First-principles data

We ran DFT-r2SCAN on an O atom (bonded to 1 In and 1 Ga; to 1 In and 2 Ga without the defect; 3.61 Å from the defect) at an O vacancy (charge +2; the missing O was bonded to 1 In and 2 Ga; nearest metals Ga at 2.1 Å, Ga at 2.2 Å, In at 2.9 Å, In at 3.3 Å and Ga at 3.4 Å) in In-Ga-O in the amorphous phase (In:Ga at. ratio 1:2) (remark: not checked against measurements; a learned potential made the glass; without the cell's charged background, about 0.2 eV higher per unit of positive charge; with the core hole its sign may differ) and found that its initial-state contribution to the O 1s binding energy shift from the average over O atoms in the defect-free film is 0.27 eV and its defect-induced initial-state shift in the O 1s binding energy of the same atom is 0.07 eV.
We ran DFT-r2SCAN on an O atom (bonded to 2 In, 1 Ga and 1 Zn; 3.66 Å from the defect) at an O vacancy holding one H (charge -1; as H on metal; the missing O was bonded to 3 In and 1 Zn; nearest metals In at 2.1 Å, In at 2.1 Å, In at 2.4 Å, Zn at 2.4 Å and Zn at 3.0 Å) in amorphous InGaZnO4 (remark: not checked against measurements; a learned potential made the glass; it may ionize in a larger cell; metals trap two of the electrons, and in HSE06 such forms are almost never as stable as charge +1; without the cell's charged background, about 0.2 eV higher per unit of positive charge; with the core hole its sign may differ) and found that its initial-state contribution to the O 1s binding energy shift from the average over O atoms in the defect-free film is 0.10 eV and its defect-induced initial-state shift in the O 1s binding energy of the same atom is -0.13 eV.
We ran DFT-r2SCAN on an O atom (bonded to 1 Ga and 2 Zn; 2.90 Å from the defect) at an O vacancy holding two H (charge +2; as one H on metal and a hydroxyl; the missing O was bonded to 1 Ga and 2 Zn; nearest metals Ga at 1.9 Å, Zn at 2.0 Å, Zn at 2.5 Å, Ga at 3.3 Å and Zn at 3.4 Å) in amorphous phase of In-Ga-Zn-O with 1:1:2 cation stoichiometry (remark: not checked against measurements; a learned potential made the glass; without the cell's charged background, about 0.2 eV higher per unit of positive charge; with the core hole its sign may differ) and found that its initial-state contribution to the O 1s binding energy shift from the average over O atoms in the defect-free film is -0.05 eV and its defect-induced initial-state shift in the O 1s binding energy of the same atom is 0.25 eV.
When an O atom (bonded to 3 Zn; 3.97 Å from the defect) at interstitial H (charge -1; as a hydroxyl; nearest metals Zn at 2.6 Å, Zn at 2.7 Å, Zn at 2.9 Å, Ga at 3.0 Å and In at 3.2 Å) in amorphous phase of In-Ga-Zn-O with 1:3:6 cation stoichiometry is calculated with DFT-r2SCAN (remark: not checked against measurements; a learned potential made the glass; it may ionize in a larger cell; metals trap two of the electrons, and in HSE06 such forms are almost never as stable as charge +1; without the cell's charged background, about 0.2 eV higher per unit of positive charge; with the core hole its sign may differ), the initial-state contribution to the O 1s binding energy shift from the average over O atoms in the defect-free film is -0.64 eV and the defect-induced initial-state shift in the O 1s binding energy of the same atom is -0.04 eV.
We ran DFT-r2SCAN on an O atom (neighbours Ga at 1.97 Å (which has 5 O), In at 2.13 Å (6 O), In at 2.13 Å (6 O), In at 2.60 Å (5 O); 2.71 Å from the defect) at an O vacancy holding two H (charge 0; as two H on metals; the missing O was bonded to 4 In; nearest metals In at 2.1 Å, In at 2.2 Å, In at 2.4 Å, In at 2.6 Å and In at 3.8 Å) in amorphous phase of In-Ga-Zn-O with 3:1:1 cation stoichiometry (remark: not checked against measurements; a learned potential made the glass; the structure isn't a minimum in HSE06; with the core hole its sign may differ) and found that its initial-state contribution to the O 1s binding energy shift from the average over O atoms in the defect-free film is -0.31 eV and its defect-induced initial-state shift in the O 1s binding energy of the same atom is -0.38 eV.
When an O atom (neighbours Ga at 1.91 Å (which has 4 O), Ga at 1.92 Å (4 O), In at 2.28 Å (5 O), In at 2.38 Å (6 O)) in amorphous phase of In-Ga-Zn-O with 1:2:1 cation stoichiometry (pristine, quenched model 5) is calculated with DFT-r2SCAN (remark: not checked against measurements; a learned potential made the glass), the initial-state contribution to the O 1s binding energy shift from the average over O atoms in the defect-free film is 0.80 eV.
We ran DFT-r2SCAN on an O atom (bonded to 1 Ga and 3 Zn; 3.15 Å from the defect) at interstitial H (charge +1; as a hydroxyl; nearest metals Zn at 2.4 Å, Zn at 2.5 Å, Zn at 2.5 Å, Zn at 2.6 Å and Zn at 2.8 Å) in Ga-Zn-O in the amorphous phase (Ga:Zn at. ratio 1:5) (remark: not checked against measurements; a learned potential made the glass; includes a lasting rearrangement of the glass; without the cell's charged background, about 0.2 eV higher per unit of positive charge; with the core hole its sign may differ) and found that its initial-state contribution to the O 1s binding energy shift from the average over O atoms in the defect-free film is 0.26 eV and its defect-induced initial-state shift in the O 1s binding energy of the same atom is 0.04 eV.
We ran DFT-r2SCAN on an O atom (of a hydroxyl; neighbours Zn at 1.99 Å (which has 4 O), Zn at 2.00 Å (4 O), Zn at 2.15 Å (4 O); H at 0.987 Å; 0.99 Å from the defect) at interstitial H (charge +1; as a hydroxyl; nearest metals Zn at 2.3 Å, Zn at 2.5 Å, Zn at 2.5 Å, In at 2.6 Å and Zn at 2.7 Å) in amorphous In-Zn oxide (In:Zn = 1:2) (remark: not checked against measurements; a learned potential made the glass; without the cell's charged background, about 0.2 eV higher per unit of positive charge; with the core hole its sign may differ) and found that its initial-state contribution to the O 1s binding energy shift from the average over O atoms in the defect-free film is 0.40 eV and its defect-induced initial-state shift in the O 1s binding energy of the same atom is 0.95 eV.
We ran DFT-r2SCAN on an O atom (bonded to 2 Ga and 1 Zn; 3.15 Å from the defect) at an O vacancy holding two H (charge +2; as one H on metal and a hydroxyl; the missing O was bonded to 2 Ga and 2 Zn; nearest metals Ga at 1.7 Å, Ga at 2.3 Å, Zn at 2.4 Å, Zn at 2.5 Å and Ga at 3.5 Å) in Ga-Zn-O in the amorphous phase (Ga:Zn at. ratio 2:1) (remark: not checked against measurements; a learned potential made the glass; without the cell's charged background, about 0.2 eV higher per unit of positive charge; with the core hole its sign may differ) and found that its initial-state contribution to the O 1s binding energy shift from the average over O atoms in the defect-free film is 0.26 eV and its defect-induced initial-state shift in the O 1s binding energy of the same atom is 0.47 eV.
We ran DFT-r2SCAN on an O atom (bonded to 1 In, 2 Ga and 1 Zn; 3.33 Å from the defect) at interstitial H (charge +1; as a hydroxyl; nearest metals Ga at 2.4 Å, Zn at 2.5 Å, Ga at 2.8 Å, Zn at 2.9 Å and Ga at 3.1 Å) in amorphous phase of In-Ga-Zn-O with 3:2:1 cation stoichiometry (remark: not checked against measurements; a learned potential made the glass; without the cell's charged background, about 0.2 eV higher per unit of positive charge; with the core hole its sign may differ) and found that its initial-state contribution to the O 1s binding energy shift from the average over O atoms in the defect-free film is 0.26 eV and its defect-induced initial-state shift in the O 1s binding energy of the same atom is 0.18 eV.
We ran DFT-r2SCAN on an O atom (bonded to 2 Ga and 1 Zn; 2.26 Å from the defect) at interstitial H (charge +1; as a hydroxyl; nearest metals Ga at 2.4 Å, Ga at 2.6 Å, In at 2.6 Å, Zn at 2.8 Å and In at 3.3 Å) in amorphous phase of In-Ga-Zn-O with 1:4:1 cation stoichiometry (remark: not checked against measurements; a learned potential made the glass; includes a lasting rearrangement of the glass; without the cell's charged background, about 0.2 eV higher per unit of positive charge; with the core hole its sign may differ) and found that its initial-state contribution to the O 1s binding energy shift from the average over O atoms in the defect-free film is -0.04 eV and its defect-induced initial-state shift in the O 1s binding energy of the same atom is -0.01 eV.
We ran DFT-r2SCAN on an O atom (bonded to 2 In and 2 Zn; 3.35 Å from the defect) at an O vacancy holding one H (charge -1; as H on metal; the missing O was bonded to 1 In and 2 Zn; nearest metals Zn at 1.7 Å, Zn at 1.9 Å, In at 2.1 Å, Zn at 3.3 Å and Zn at 3.5 Å) in In-Zn-O in the amorphous phase (In:Zn at. ratio 1:1) (remark: not checked against measurements; a learned potential made the glass; it may ionize in a larger cell; metals trap two of the electrons, and in HSE06 such forms are almost never as stable as charge +1; without the cell's charged background, about 0.2 eV higher per unit of positive charge; with the core hole its sign may differ) and found that its initial-state contribution to the O 1s binding energy shift from the average over O atoms in the defect-free film is 0.17 eV and its defect-induced initial-state shift in the O 1s binding energy of the same atom is 0.04 eV.
We ran DFT-r2SCAN on an O atom (bonded to 4 Zn; 3.22 Å from the defect) at interstitial H (charge -1; as H on metal; nearest metals In at 1.8 Å, Zn at 2.7 Å, In at 2.8 Å, Zn at 2.9 Å and Zn at 2.9 Å) in In-Zn-O in the amorphous phase (In:Zn at. ratio 1:5) (remark: not checked against measurements; a learned potential made the glass; usually not the lowest form at this charge; includes a lasting rearrangement of the glass; without the cell's charged background, about 0.2 eV higher per unit of positive charge; with the core hole its sign may differ) and found that its initial-state contribution to the O 1s binding energy shift from the average over O atoms in the defect-free film is 0.06 eV and its defect-induced initial-state shift in the O 1s binding energy of the same atom is -0.06 eV.
When an O atom (bonded to 4 In; 3.92 Å from the defect) at an O vacancy holding one H (charge -1; as H on metal; the missing O was bonded to 3 In; nearest metals In at 1.8 Å, In at 2.1 Å, In at 2.4 Å, In at 3.4 Å and In at 3.6 Å) in In-Zn-O in the amorphous phase (In:Zn at. ratio 5:1) is calculated with DFT-r2SCAN (remark: not checked against measurements; a learned potential made the glass; it may ionize in a larger cell; metals trap two of the electrons, and in HSE06 such forms are almost never as stable as charge +1; without the cell's charged background, about 0.2 eV higher per unit of positive charge; with the core hole its sign may differ), the initial-state contribution to the O 1s binding energy shift from the average over O atoms in the defect-free film is -0.08 eV and the defect-induced initial-state shift in the O 1s binding energy of the same atom is -0.10 eV.
We ran DFT-r2SCAN on an O atom (bonded to 1 Ga and 2 Zn; to 1 Ga and 3 Zn without the defect; 3.22 Å from the defect) at an O vacancy holding two H (charge +2; as one H on metal and a hydroxyl; the missing O was bonded to 1 In, 1 Ga and 1 Zn; nearest metals Ga at 1.7 Å, In at 2.3 Å, Zn at 2.4 Å, In at 3.3 Å and Zn at 3.4 Å) in amorphous In-Ga-Zn oxide (In:Ga:Zn = 2:1:2) (remark: not checked against measurements; a learned potential made the glass; without the cell's charged background, about 0.2 eV higher per unit of positive charge; with the core hole its sign may differ) and found that its initial-state contribution to the O 1s binding energy shift from the average over O atoms in the defect-free film is -0.16 eV and its defect-induced initial-state shift in the O 1s binding energy of the same atom is -0.68 eV.
When an O atom (bonded to 2 Ga and 1 Zn; 2.76 Å from the defect) at an O vacancy with one H 2.4 Å away (charge -1; as H on metal; the missing O was bonded to 3 Ga; the metals nearest to the vacant site are Ga at 1.5 Å, Ga at 1.7 Å, Ga at 2.1 Å, Ga at 3.1 Å and Zn at 3.4 Å) in amorphous Ga-Zn oxide (Ga:Zn = 5:1) is calculated with DFT-r2SCAN (remark: not checked against measurements; a learned potential made the glass; metals trap two of the electrons; without the cell's charged background, about 0.2 eV higher per unit of positive charge; with the core hole its sign may differ), the initial-state contribution to the O 1s binding energy shift from the average over O atoms in the defect-free film is -0.45 eV and the defect-induced initial-state shift in the O 1s binding energy of the same atom is -0.02 eV.